When the bcc Mo(110) / CsCl-type RhAl(110) junction (listed from the bottom up, matched at 4:2 surface cells, strained by up to 2.9%, close-packed rows parallel) is calculated with r²SCAN (remark: an idealized interface), the d_int between the lower Mo and the upper RhAl is 2.26 Å, the shortest cross-interface Mo-Al distance, bottom Mo to top RhAl is 2.73 Å and the shortest cross-interface Mo-Rh distance, bottom Mo to top RhAl is 2.73 Å.

When the heterostructure with two bcc Mo(110) leads separated by an hcp Ti(0001) spacer 2 atomic layers thick (layers bottom-up, 15:14:15 surface cells, max. strain 0.9%, close-packed directions parallel) is calculated with r²SCAN (remark: an idealized interface; a layer is distorted or partly rebuilt), the plane-to-plane distance from the topmost titanium layer to the first molybdenum layer above it is 2.24 Å and the shortest titanium–molybdenum distance between the titanium and the molybdenum on top of it is 2.63 Å.

We ran r²SCAN on the C40 TaSi2(0001) / 4 atomic planes of hcp Ru(0001) / C40 TaSi2(0001) junction (layers bottom-up, 1:3:1 surface cells, max. strain 1.3%, close-packed directions parallel) (remark: an idealized interface; a lower structure may exist) and found that its interlayer spacing (between the Ru and the upper TaSi2) is 2.11 Å, its shortest Ru–Si distance across the interface between Ru and the upper TaSi2 is 2.35 Å and its shortest Ru–Ta distance across the interface between Ru and the upper TaSi2 is 2.67 Å.

When the CsCl-type RuSi(110) / 4 atomic planes of hcp Ru(0001) / CsCl-type RuSi(110) junction (layers bottom-up, 8:15:8 surface cells, max. strain 1.1%, close-packed directions parallel) is calculated with r²SCAN (remark: an idealized interface), the interlayer spacing (between the Ru and the upper RuSi) is 2.20 Å, the shortest Ru–Si distance across the interface between Ru and the upper RuSi is 2.43 Å and the shortest Ru-Ru distance (between the Ru and the upper RuSi) is 2.66 Å.

We ran r²SCAN on the FeB-type TiSi(010) / 4 atomic planes of hcp Ru(0001) / FeB-type TiSi(010) junction (stacking sequence from the bottom, 3:15:3 surface-cell match, coherency strain at most 2.1%, relative azimuthal rotation of close-packed rows between neighbours 8° then 8°) (remark: an idealized interface; a lower structure may exist) and found that its interlayer spacing (between the lower TiSi and the Ru) is 2.08 Å, its shortest Si-Ru nearest-neighbor distance between the bottom TiSi and the Ru film is 2.32 Å and its shortest Ti-Ru nearest-neighbor distance between the bottom TiSi and the Ru film is 2.33 Å.

When the hcp-Ru(0001)/B1-TiN(001)/hcp-Ru(0001) trilayer with a spacer 4 atomic planes thick (stacking sequence from the bottom, 16:11:16 surface-cell match, coherency strain at most 2.1%, relative azimuthal rotation of close-packed rows between neighbours 4° then 4°) is calculated with r²SCAN (remark: an idealized interface), the interlayer separation, lower ruthenium to TiN is 2.25 Å, the smallest ruthenium-nitrogen distance between the lower Ru and the TiN is 2.17 Å and the smallest ruthenium-titanium distance between the lower Ru and the TiN is 2.43 Å.

We ran r²SCAN on the interface of hexagonal close-packed rhenium (0001) with face-centered cubic iridium (111) (layers bottom-up, max. strain 0.7%, close-packed directions parallel) (remark: an idealized interface) and found that its out-of-plane layer separation Δz across the Ir-on-Re interface is 2.15 Å and its Re–Ir distance of closest approach at the interface with Ir on top of Re is 2.67 Å.

We ran r²SCAN on the fcc Rh(111) / 1 atomic plane of rock-salt TiN(001) / fcc Rh(111) junction (films in order from the bottom, supercell of 16/11/16 surface cells, strained ≤ 1.6% to match, close-packed rows of each film at 4° then 4° to those of the film below, lower and upper leads as twin variants) (remark: an idealized interface) and found that its interlayer separation, lower rhodium to TiN is 2.31 Å, its smallest rhodium-nitrogen distance between the lower Rh and the TiN is 2.21 Å and its smallest rhodium-titanium distance between the lower Rh and the TiN is 2.44 Å.

When the fcc Cu(111) / C11b WSi2(110) junction (listed from the bottom up, matched at 3:1 surface cells, strained by up to 1.9%, close-packed rows parallel) is calculated with r²SCAN (remark: an idealized interface), the d_int between the lower Cu and the upper WSi2 is 2.14 Å, the shortest cross-interface Cu-Si distance, bottom Cu to top WSi2 is 2.54 Å and the shortest cross-interface Cu-W distance, bottom Cu to top WSi2 is 2.69 Å.

We ran r²SCAN on the fcc Ir(111) / 1 atomic plane of hcp Ti(0001) / fcc Ir(111) junction (films in order from the bottom, supercell of 16/13/16 surface cells, strained ≤ 1.8% to match, close-packed rows of each film at 14° then 14° to those of the film below, lower and upper leads as twin variants) (remark: an idealized interface; a layer is distorted or partly rebuilt) and found that its plane-to-plane distance from the topmost titanium layer to the first iridium layer above it is 2.12 Å and its shortest titanium–iridium distance between the titanium and the iridium on top of it is 2.42 Å.

We ran r²SCAN on the heterostructure with two bcc W(110) leads separated by an hcp Ti(0001) spacer 2 atomic layers thick (layers bottom-up, 15:14:15 surface cells, max. strain 1.3%, close-packed directions parallel) (remark: an idealized interface; a layer is distorted or partly rebuilt) and found that its vertical distance between the facing atomic planes of Ti and the W below it is 2.26 Å and its W–Ti distance of closest approach between the Ti interlayer and the W beneath it is 2.66 Å.

We ran r²SCAN on the Rh(111)/TaSi2(0001) (fcc/C40) heterointerface (bottom → top, 3:1 surface cells, ε_max = 1.3%, close-packed rows ∥) (remark: an idealized interface) and found that its d_int between the lower Rh and the upper TaSi2 is 2.06 Å, its shortest cross-interface Rh-Si distance, bottom Rh to top TaSi2 is 2.32 Å and its shortest cross-interface Rh-Ta distance, bottom Rh to top TaSi2 is 2.62 Å.

When the fcc Rh(111) / 1 atomic plane of hcp Ru(0001) / fcc Rh(111) junction (listed from the bottom up, strained by up to 0.4%, close-packed rows parallel, the two leads twinned) is calculated with r²SCAN (remark: an idealized interface), the vertical distance between the facing atomic planes of Ru and the Rh below it is 2.14 Å and the Rh–Ru distance of closest approach between the Ru interlayer and the Rh beneath it is 2.65 Å.

When 15 atomic planes of Ta-terminated cubic (rock-salt) TaN(111) sandwiched between two fcc Rh(111) electrodes (films in order from the bottom, supercell of 4/3/4 surface cells, strained ≤ 0.1% to match, close-packed rows of each film at 30° then 30° to those of the film below, lower and upper leads as twin variants) is calculated with r²SCAN (remark: an idealized interface; a lower structure may exist), the interlayer separation, lower rhodium to TaN is 2.17 Å, the smallest rhodium-nitrogen distance between the lower Rh and the TaN is 3.53 Å and the smallest rhodium-tantalum distance between the lower Rh and the TaN is 2.41 Å.

We ran r²SCAN on the bcc W(110) / 7 atomic planes of N-terminated rock-salt TiN(111) / bcc Mo(110) junction (layers bottom-up, 10:9:10 surface cells, max. strain 1.1%, close-packed directions parallel) (remark: an idealized interface) and found that its TiN/upper Mo interfacial interlayer spacing is 1.24 Å, its d_min(N-Mo) between the TiN and the top Mo is 2.07 Å and its d_min(Ti-Mo) between the TiN and the top Mo is 2.87 Å.

We ran r²SCAN on the D022 Al3Ti(112) / 7 atomic planes of Ta-terminated rock-salt TaN(111) / D022 Al3Ti(112) junction (bottom/middle/top, surface cell ratio 3:10:3, ε_max = 1.5%, in-plane rotation of close-packed rows between adjacent crystals 28° (lower interface), 28° (upper interface), leads co-oriented) (remark: an idealized interface) and found that its interlayer spacing at the bottom Al3Ti/TaN interface is 2.39 Å, its minimum Al-N distance at the interface between the lower Al3Ti and the TaN is 3.58 Å, its minimum Al-Ta distance at the interface between the lower Al3Ti and the TaN is 2.60 Å, its minimum Ti-N distance at the interface between the lower Al3Ti and the TaN is 3.78 Å and its minimum Ti-Ta distance at the interface between the lower Al3Ti and the TaN is 2.69 Å.

When the bcc Mo(110) / CrB-type ZrAl(001) junction (listed from the bottom up, matched at 14:5 surface cells, strained by up to 2.1%, each crystal's close-packed rows turned from the last one's by 7°) is calculated with r²SCAN (remark: an idealized interface; a lower structure may exist), the d_int between the lower Mo and the upper ZrAl is 2.32 Å, the shortest cross-interface Mo-Al distance, bottom Mo to top ZrAl is 2.64 Å and the shortest cross-interface Mo-Zr distance, bottom Mo to top ZrAl is 2.68 Å.

We ran r²SCAN on the hcp Ru(0001) / MnP-type PtSi(010) junction (listed from the bottom up, matched at 16:3 surface cells, strained by up to 2.5%, each crystal's close-packed rows turned from the last one's by 8°) (remark: an idealized interface; a lower structure may exist) and found that its d_int between the lower Ru and the upper PtSi is 2.16 Å, its shortest cross-interface Ru-Si distance, bottom Ru to top PtSi is 2.34 Å and its shortest cross-interface Ru-Pt distance, bottom Ru to top PtSi is 2.64 Å.

When the bcc Mo(001) / Al-terminated CsCl-type NiAl(001) junction (stacking from bottom to top, 4:5 coincidence cell, strain ≤ 0.8%, close-packed rows rotated by 27° from one crystal to the next) is calculated with r²SCAN (remark: an idealized interface), the d_int between the lower Mo and the upper NiAl is 1.98 Å, the shortest cross-interface Mo-Al distance, bottom Mo to top NiAl is 2.57 Å and the shortest cross-interface Mo-Ni distance, bottom Mo to top NiAl is 3.43 Å.

When the bcc Mo(110) / one sheet of graphene / fcc Cu(111) junction (bottom-up order, 7:9:9 commensurate surface cells, strain magnitude ≤ 2.4%, twist of 6° then 0° between successive close-packed rows, sheet zigzag rows taken as its close-packed rows) is calculated with r2SCAN+rVV10 (remark: an idealized interface), the interlayer spacing (between the lower Mo and the graphene) is 2.28 Å and the shortest Mo-C distance (between the lower Mo and the graphene) is 2.24 Å.

When the hcp Ru(0001) / one sheet of graphene / CsCl-type NiAl(110) junction (listed from the bottom up, matched at 15:18:8 surface cells, strained by up to 2.6%, each crystal's close-packed rows turned from the last one's by 18° then 19°, taking the sheet's zigzag rows) is calculated with r2SCAN+rVV10 (remark: an idealized interface; a lower structure may exist), the interlayer spacing (between the lower Ru and the graphene) is 2.32 Å and the shortest Ru-C distance (between the lower Ru and the graphene) is 2.23 Å.

We ran r²SCAN on the junction with 4 atomic layers of NaCl-type TaC(001) sandwiched between bcc Mo(110) electrodes (stacking sequence from the bottom, 7:5:7 surface-cell match, coherency strain at most 0.8%, relative azimuthal rotation of close-packed rows between neighbours 9° then 9°) (remark: an idealized interface) and found that its interlayer separation, lower molybdenum to TaC is 2.18 Å, its smallest molybdenum-carbon distance between the lower Mo and the TaC is 2.14 Å and its smallest molybdenum-tantalum distance between the lower Mo and the TaC is 2.63 Å.

We ran r²SCAN on the L12 Al3Sc(111) / C54 TiSi2(001) junction (listed from the bottom up, matched at 3:4 surface cells, strained by up to 2.7%, close-packed rows parallel, with a the shortest axis and c the longest) (remark: an idealized interface) and found that its interlayer spacing (between the lower Al3Sc and the upper TiSi2) is 2.25 Å, its shortest Al–Si bond length across the Al3Sc(bottom)/TiSi2(top) interface is 2.62 Å, its shortest Al–Ti bond length across the Al3Sc(bottom)/TiSi2(top) interface is 2.74 Å, its shortest Sc–Si bond length across the Al3Sc(bottom)/TiSi2(top) interface is 2.77 Å and its shortest Sc–Ti bond length across the Al3Sc(bottom)/TiSi2(top) interface is 2.96 Å.

When the C54 TiSi2(001) / one sheet of graphene / bcc Mo(110) junction (listed from the bottom up, matched at 7:28:21 surface cells, strained by up to 2.9%, each crystal's close-packed rows turned from the last one's by 7° then 4°, with a the shortest axis and c the longest, taking the sheet's zigzag rows) is calculated with r2SCAN+rVV10 (remark: an idealized interface), the interlayer spacing (between the lower TiSi2 and the graphene) is 3.07 Å, the shortest Si-C distance (between the lower TiSi2 and the graphene) is 2.94 Å and the shortest Ti-C distance (between the lower TiSi2 and the graphene) is 2.32 Å.

When the fcc Ir(111) / 4 atomic planes of CsCl-type RuAl(110) / fcc Ir(111) junction (listed from the bottom up, matched at 15:8:15 surface cells, strained by up to 2.2%, close-packed rows parallel, the two leads twinned) is calculated with r²SCAN (remark: an idealized interface), the RuAl/upper Ir interfacial interlayer spacing is 2.22 Å, the d_min(Al-Ir) between the RuAl and the top Ir is 2.60 Å and the d_min(Ru-Ir) between the RuAl and the top Ir is 2.58 Å.

We ran r²SCAN on the fcc Cu(111) / Hf-terminated CuAl2-type Hf2Si(110) junction (stacking from bottom to top, 13:3 coincidence cell, strain ≤ 0.9%, close-packed rows rotated by 11° from one crystal to the next) (remark: an idealized interface) and found that its d_int between the lower Cu and the upper Hf2Si is 0.61 Å, its shortest cross-interface Cu-Si distance, bottom Cu to top Hf2Si is 2.33 Å and its shortest cross-interface Cu-Hf distance, bottom Cu to top Hf2Si is 2.67 Å.

We ran r²SCAN on the Rh2Si-terminated MnP-type RhSi(101) / 7 atomic planes of N-terminated rock-salt TiN(111) / Rh2Si-terminated MnP-type RhSi(101) junction (bottom/middle/top, surface cell ratio 4:14:4, ε_max = 3.8%, in-plane rotation of close-packed rows between adjacent crystals 8° (lower interface), 8° (upper interface), leads co-oriented) (remark: an idealized interface; a lower structure may exist) and found that its interfacial separation between TiN and the overlying RhSi is 1.80 Å, its minimum N-Si distance at the interface between the TiN and the upper RhSi is 1.73 Å, its minimum N-Rh distance at the interface between the TiN and the upper RhSi is 1.97 Å, its minimum Ti-Si distance at the interface between the TiN and the upper RhSi is 2.73 Å and its minimum Ti-Rh distance at the interface between the TiN and the upper RhSi is 2.91 Å.

We ran r²SCAN on the hcp Ru(0001) / Zr-terminated P6/mmm Zr4Al3(10-10) junction (listed from the bottom up, matched at 14:3 surface cells, strained by up to 2.3%, close-packed rows parallel) (remark: an idealized interface; a lower structure may exist) and found that its d_int between the lower Ru and the upper Zr4Al3 is 0.69 Å, its shortest cross-interface Ru-Al distance, bottom Ru to top Zr4Al3 is 2.42 Å and its shortest cross-interface Ru-Zr distance, bottom Ru to top Zr4Al3 is 2.66 Å.

We ran r²SCAN on the CsCl-type NiAl(110) / CsCl-type RuAl(110) junction (listed from the bottom up, strained by up to 2.1%, close-packed rows parallel) (remark: an idealized interface) and found that its interlayer spacing (between the lower NiAl and the upper RuAl) is 2.07 Å, its shortest Al-Al distance (between the lower NiAl and the upper RuAl) is 2.95 Å, its shortest Al–Ru bond length across the NiAl(bottom)/RuAl(top) interface is 2.49 Å, its shortest Ni–Al bond length across the NiAl(bottom)/RuAl(top) interface is 2.58 Å and its shortest Ni–Ru bond length across the NiAl(bottom)/RuAl(top) interface is 2.90 Å.

When the bcc Mo(110) / L12 Al3Zr(111) junction (listed from the bottom up, matched at 12:3 surface cells, strained by up to 2.9%, close-packed rows parallel) is calculated with r²SCAN (remark: an idealized interface), the d_int between the lower Mo and the upper Al3Zr is 2.30 Å, the shortest cross-interface Mo-Al distance, bottom Mo to top Al3Zr is 2.65 Å and the shortest cross-interface Mo-Zr distance, bottom Mo to top Al3Zr is 2.86 Å.

We ran r²SCAN on the Rh(fcc)/Ta(bcc, 2 ML)/Rh(fcc) stack in the (111)/(110)/(111) orientation (bottom/middle/top, surface cell ratio 11:9:11, ε_max = 0.4%, in-plane rotation of close-packed rows between adjacent crystals 5° (lower interface), 5° (upper interface), leads co-oriented) (remark: an idealized interface) and found that its vertical distance between the facing atomic planes of Ta and the Rh below it is 2.20 Å and its Rh–Ta distance of closest approach between the Ta interlayer and the Rh beneath it is 2.58 Å.